compound  case  method  remark  result
gaseous Ni(MeCp)F  name: fluoro(methylcyclopentadienyl)nickel  ωB97X-D3(BJ)  -  shortest Ni-C distance (center to ligand) 2.149 Å; longest Ni-C distance (center to ligand) 2.165 Å; Ni-F distance 1.766 Å; F-Ni-MeCp angle 174 degrees
gaseous Ni(CO)3(NCMe)⁻  doublet, in loosely held pieces, anion of: (acetonitrile)tricarbonylnickel  ωB97X-D3(BJ)  -  shortest Ni-C distance 1.769 Å; Ni-N distance 6.300 Å
gaseous NiCp⁻  triplet, anion of: (cyclopentadienyl)nickel  ωB97X-D3(BJ)  a ground state's spin is unsure  shortest Ni-C distance (center to ligand) 2.257 Å; longest Ni-C distance (center to ligand) 2.288 Å
gaseous Ni(MeCp)H⁺  doublet, cation of: hydrido(methylcyclopentadienyl)nickel  ωB97X-D3(BJ)  -  shortest Ni-C distance (center to ligand) 2.023 Å; longest Ni-C distance (center to ligand) 2.173 Å; Ni-H distance (center to ligand) 1.462 Å; H-Ni-MeCp angle 118 degrees
gaseous Ni(C2H4)(CO)3  -  PBE0-D3(BJ)  -  shortest Ni-C distance (centre to ligand) 1.781 Å; longest Ni-C distance (centre to ligand) 2.130 Å; intrinsic atomic orbital charge on the central Ni 0.70 e; Bader charge on the central Ni 0.47 e
gaseous Ni(EtCp)H  name: (ethylcyclopentadienyl)hydridonickel  ωB97X-D3(BJ)  -  shortest Ni-C distance (center to ligand) 2.163 Å; longest Ni-C distance (center to ligand) 2.196 Å; Ni-H distance (center to ligand) 1.540 Å; EtCp-Ni-H angle 145 degrees
gaseous Ni(C2Me2)(CO)2  name: (2-butyne)dicarbonylnickel  ωB97X-D3(BJ)  -  shortest Ni-C distance (center to ligand) 1.797 Å; longest Ni-C distance (center to ligand) 1.928 Å; C-Ni-C angle 113 degrees; smallest C-Ni-C2Me2 angle 123 degrees; largest C-Ni-C2Me2 angle 124 degrees
gaseous Ni(vtms)(CO)2⁻  doublet, anion of: dicarbonyl(vinyltrimethylsilane)nickel  ωB97X-D3(BJ)  -  shortest Ni-C distance (center to ligand) 1.769 Å; longest Ni-C distance (center to ligand) 2.021 Å; C-Ni-C angle 116 degrees; smallest C-Ni-vtms angle 122 degrees; largest C-Ni-vtms angle 123 degrees
gaseous NiCp(allyl)⁻  doublet, anion of: (allyl)(cyclopentadienyl)nickel  ωB97X-D3(BJ)  -  shortest Ni-C distance (center to ligand) 1.965 Å; longest Ni-C distance (center to ligand) 2.517 Å; Cp-Ni-allyl angle 169 degrees
gaseous NiCp(OH)⁺  doublet, cation of: (cyclopentadienyl)(hydroxo)nickel  ωB97X-D3(BJ)  -  shortest Ni-C distance (center to ligand) 2.017 Å; longest Ni-C distance (center to ligand) 2.156 Å; Ni-O distance 1.684 Å; Cp-Ni-O angle 152 degrees
gaseous Ni(C2H4)(CO)  name: carbonyl(ethylene)nickel  ωB97X-D3(BJ)  -  shortest Ni-C distance (center to ligand) 1.754 Å; longest Ni-C distance (center to ligand) 1.984 Å; C-Ni-C2H4 angle 140 degrees
gaseous Ni(CO)(CNMe)⁺  doublet, cation of: carbonyl(methyl isocyanide)nickel  ωB97X-D3(BJ)  -  shortest Ni-C distance (center to ligand) 1.911 Å; longest Ni-C distance (center to ligand) 1.938 Å; C-Ni-C angle 180 degrees